First-principles data

formula & space group & system & theory & result \\
\hline
tetragonal La2Ag4MgIn & P4/mmm, #123 & - & r2SCAN & N(E) within ~0.4 eV of E_F 0.585 states/eV per atom; ΔE_mix vs. Fm-3m LaAg2In and Fm-3m LaAg2Mg 4.560 meV per atom \\
rhombohedral Si2CGe & R3m, #160 & (11-20) facet, 3.4 Å thick film & PBE & specific surface energy 0.43 J/m2 \\